Calculated properties

## LiAlSiS4 [I-4]
DFT-PBE results
mass per unit volume: 2.12 g/cm³
E_hull (compound itself excluded from the hull): 33 meV per atom
cohesive energy (E_coh): 4.12 eV atom⁻¹

## ScOs3B4 [Pmmn]
DFT (r2SCAN) results
E_form: -0.44 eV atom⁻¹

## osarsite (OsAsS) [P21/c]
DFT (r2SCAN) results
cell volume per atom: 16.4 Å³ per atom

## Y3Co2In4 [P-6]
DFT (r2SCAN) results
cell volume per atom: 21.7 Å³ per atom

## monoclinic ZrNa2Se3 [C2/m]
hybrid DFT (HSE06) results
magnetic moment per atom: 0.00 μB/atom

## orthorhombic FeTaAs [Pnma], non-spin-polarized
DFT (r2SCAN) results
mass per unit volume: 12.63 g/cm³
cohesive energy (E_coh): 5.42 eV atom⁻¹
electronic density of states at the Fermi level N(EF): 0.267 per eV per atom

## tetragonal TiCrSbO6 [P42nm]
r²SCAN+U results
B0: 224 GPa

## tetragonal Mn2Rb9Se4Br5 [I4/mmm]
r²SCAN+rVV10 results
maximum local magnetic moment: 4.24 μB
volume magnetization μ0M: 0.00 T
energetic preference for ferromagnetism over the lowest-lying alternative ordering: -114 meV per magnetic atom

## orthorhombic Cu2RbO2 [Cmcm]
DFT (r2SCAN) results
remark: the magnetic order is undecided
magnetic moment per atom: 0.00 μB/atom

## tetragonal LuB2C2 [P4/mbm]
DFT-PBEsol results
mass per unit volume: 7.73 g/cm³
electronic density of states at the Fermi level N(EF): 0.15 per eV per atom

## W2ReCN2 [P4/mmm]
DFT (r2SCAN) results
cell volume per atom: 11.6 Å³ per atom

## tetragonal AlKTe2 [I-42d]
HSEsol results
calculated minimum direct band gap: 2.99 eV
calculated band-gap energy (incl. SOC): 2.84 eV
mass per unit volume: 3.78 g/cm³
E_hull (compound itself excluded from the hull): 39 meV per atom